Crystal	System	Theory	Remark	Absolute gallium-71 quadrupolar coupling C_Q averaged over all gallium atoms [MHz]	Mean absolute ⁷¹Ga C_Q of the 20 GaO4 sites [MHz]	Mean absolute ⁷¹Ga C_Q of the 4 GaO5 sites [MHz]
low-density amorphous structure of InGaZnO4 at 5.53 grams per cubic centimetre	24 Ga atoms, defect-free, quenched sample 8	LAK on r2SCAN geometries	such values missed their lab check; a learned potential made the glass	16.1	15.9	17.1